Computed values

- B₆Ba₆O₁₈SrZr (space group R3̄), silicon atom occupying a boron lattice site, growth conditions giving the lowest defect formation energy: r²SCAN with HSE06 band edges (remark: further charges may be stable) charge-state +1 formation energy (E_F at the VB maximum) -2.70 eV
- BaBi₂O₆ (space group P3̄1m), fluorine atom occupying an oxygen lattice site, in equilibrium with the competing phases the host would decompose into: r²SCAN with HSE06 band edges charge-state +1 formation energy (E_F at the VB maximum) -1.18 eV
- cuspidine-type Ga₂O₉Pr₄, gallium-site vacancy, lattice site 4e (0.28, 0.69, 0.87), growth environment where the defect forms most readily: r²SCAN with HSE06 band edges (remark: further charges may be stable) charge-state +1 formation energy (E_F at the VB maximum) 2.59 eV, charge-state 0 formation energy (E_F at the VB maximum) 4.03 eV, charge-state -1 formation energy (E_F at the VB maximum) 6.42 eV, charge-state -2 formation energy (E_F at the VB maximum) 8.86 eV, charge-state -3 formation energy (E_F at the VB maximum) 11.07 eV
- CuAu-I Ga₀.₅Al₀.₅As, hydrogen at an interstitial site, growth conditions giving the lowest defect formation energy: r²SCAN with HSE06 band edges charge-state +1 formation energy (E_F at the VB maximum) 1.35 eV, charge-state -1 formation energy (E_F at the VB maximum) 2.97 eV
- CuLa₃Se₇Si (space group P6₃), silicon on the copper site, growth conditions giving the lowest defect formation energy: r²SCAN+rVV10 with HSE06 band edges (remark: further charges may be stable) charge-state +3 formation energy (E_F at the VB maximum) -1.40 eV, charge-state +2 formation energy (E_F at the VB maximum) -1.02 eV, charge-state +1 formation energy (E_F at the VB maximum) -0.05 eV, charge-state -1 formation energy (E_F at the VB maximum) 3.95 eV
- ilmenite-type MgSnO3 (space group R-3), Al on Sn's site, in the growth that favours it most: r²SCAN with HSE06 band edges (remark: further charges may be stable) charge-state 0 formation energy (E_F at the VB maximum) 1.78 eV, charge-state -1 formation energy (E_F at the VB maximum) 3.61 eV
- Al₂Se₂Te (space group I4₁md), fluorine atom occupying a tellurium lattice site, growth conditions giving the lowest defect formation energy: r²SCAN+rVV10 with HSE06 band edges charge-state +1 formation energy (E_F at the VB maximum) 0.65 eV, charge-state 0 formation energy (E_F at the VB maximum) 2.19 eV, charge-state -1 formation energy (E_F at the VB maximum) 4.13 eV, charge-state -2 formation energy (E_F at the VB maximum) 7.29 eV, charge-state -3 formation energy (E_F at the VB maximum) 9.88 eV
- Cu₁₀S₁₃Te₄ (space group Cm), native tellurium interstitial, growth conditions giving the lowest defect formation energy: r²SCAN with HSE06 band edges (remark: further charges may be stable) charge-state 0 formation energy (E_F at the VB maximum) 1.56 eV